crystal	symmetry	case	method	remark	result
elementary step *HF → *F + *H on the Ni/Si-terminated (111) surface of NiSi	-	-	r2SCAN+rVV10//rev-vdW-DF2	the same calculation in rev-vdW-DF2 missed its lab check	intrinsic activation energy of the surface step, from the adsorbed reactant 0.13 eV; TS energy vs. gas-phase reactant -0.13 eV
gaseous BiCl3	-	name: bismuth trichloride	binary-encounter-Bethe (BEB) theory on Hartree-Fock orbitals with an ωB97M-V threshold	not checked against measurements	Maxwellian electron-impact ionization rate coefficient at Te = 2 eV 2.3e-16 m³/s; Maxwellian electron-impact ionization rate coefficient at Te = 3 eV 2.4e-15 m³/s; Maxwellian electron-impact ionization rate coefficient at Te = 5 eV 1.7e-14 m³/s; Maxwellian electron-impact ionization rate coefficient at Te = 10 eV 9.5e-14 m³/s
silicon impurity at the CSL Σ3 (111)[1-10] symmetric tilt boundary in face-centred cubic rhodium	-	one solute atom per 0.75 nm²	r²SCAN	not checked against measurements; the host has moments that may be an artifact	surface segregation energy from a substitutional site in bulk Rh, solute at its most stable site on either fracture surface (negative if bound) -0.55 eV
an isolated pair of neutral Be and Ga atoms	-	lowest electronic state found, classical scattering by the repulsive part of the potential, by centre-of-mass energy	scalar-relativistic r2SCAN	not checked against measurements	MTCS at 100 eV 1.86 Å²; MTCS at 300 eV 0.979 Å²; MTCS at 1000 eV 0.410 Å²; MTCS at 3000 eV 0.160 Å²
bare Ru(0001)	-	reaction Ru(acac)2(CO)2 → Ru(acac)2(CO)* + CO* (Ru(acac)2(CO)2 = bis(acetylacetonato)dicarbonylruthenium) at a full inhibitor layer of aniline (bound by aniline → C6H6N* + ½ H2; 1.9 per nm²), less one molecule per cell,, 1.57 nm² cell	r2SCAN+rVV10	-	Bader partial charge on the reacting C atom in the transition-state structure 0.79 e
Mo	#229	90° (pure edge) dislocation with a ⟨100⟩-type Burgers vector, Burgers vector ⟨100⟩, line along ⟨011⟩, glide plane (011), dipole array with cores 20 Å apart	r2SCAN on PBEsol geometries	not checked against measurements	E_core + Eel per unit length of dislocation 2.600 eV/Å
monoclinic Ga2O3	-	W substitutional on Ga (W_Ga), on the Ga site with 6 O neighbours at a mean 2.00 Å, net spin 0 μB at charge +3 and 1 μB at charge +2	DD-r2SCAN + one-dimensional multiphonon theory with HSE06 coupling	from an extrapolated curve; other routes probably dominate; depends on where the coupling is taken; such values missed their lab check badly, and real capture can be far faster	electron capture cross section by direct multiphonon emission at 300 K for the defect in charge state +3 4.1e-21 cm²
adsorbate-free W (110) facet	-	surface W atom (bonded to 10 W, and to N of the adsorbate; 0.1 Å above the adsorbate-free surface's top heavy atom) beside intact adsorbed aniline, coverage 0.88 per nm²	RPBE ΔSCF on r2SCAN+rVV10 geometries	its lab check passed, but had no case like this	W 4f7/2 core-level binding energy relative to EF (calibrated against one experimental peak) 31.33 eV; W 4f7/2 chemical shift referenced to the substrate's own W 4f7/2 line -0.06 eV